Computed values

Formula; Case; Method; Remark; Result
reaction Mo(CH2CHCH2)Cp(CO)2* → MoCp(CO)2* + CH2CHCH2* on Mo(321) precovered with 10.8 H per nm²; supercell area of 1.67 nm²; harmonic transition-state theory on optB88-vdW//rev-vdW-DF2; "the same calculation in rev-vdW-DF2 missed its lab check on clean surfaces' barriers; an adsorbate's ring lies on the surface, and has nearly left its metal; may be too fast, as any rise to the separated fragments isn't counted"; "log10 of the forward rate constant in s⁻¹ (200 °C) 8.6; log10 of the forward rate constant in s⁻¹ (300 °C) 9.6; log10 of the forward rate constant in s⁻¹ (400 °C) 10.3"
the reaction Ir(MeCp)(cod)* → Ir(MeCp)* + cod* on Ir(111) precovered with 7.4 O per nm²; 1.61 nm² cell, cod: 1,5-cyclooctadiene; harmonic transition-state theory on RPBE//rev-vdW-DF2; "includes a transfer of charge that depends on the cell, and is probably overstated; DFT didn't follow the whole path; may be too fast, as any rise to the separated fragments isn't counted; the reactant is unbound in this method, so this means little"; "log10 of the forward rate constant in s⁻¹ (200 °C) -7.8; log10 of the forward rate constant in s⁻¹ (300 °C) -4.0; log10 of the forward rate constant in s⁻¹ (400 °C) -1.4"
elementary step HCHO* → HCO* + H* on CO-covered Rh(111) with 9.9 preadsorbed CO per nm²; supercell area of 1.01 nm²; harmonic transition-state theory on r2SCAN+rVV10//rev-vdW-DF2; "the same calculation in rev-vdW-DF2 missed its lab check on clean surfaces' barriers; the barrier may be too high, as the path starts above the reactants' lowest state; the slab's lower magnetic state isn't used"; "log10 of the forward rate constant in s⁻¹ (200 °C) 8.4; log10 of the forward rate constant in s⁻¹ (300 °C) 9.0; log10 of the forward rate constant in s⁻¹ (400 °C) 9.5; log10 of the backward rate constant in s⁻¹ (300 °C, per site at unit coverages) 5.5"
reaction (CH3)2NNH2* → N(CH3)2* + NH2* on Ru(0001) precovered with 1.3 cod per nm²; 1.59 nm² cell, cod: 1,5-cyclooctadiene; harmonic transition-state theory on RPBE//rev-vdW-DF2; may be too fast, as any rise to the separated fragments isn't counted; "log10 of the forward rate constant in s⁻¹ (200 °C) 11.0; log10 of the forward rate constant in s⁻¹ (300 °C) 11.4; log10 of the forward rate constant in s⁻¹ (400 °C) 11.7"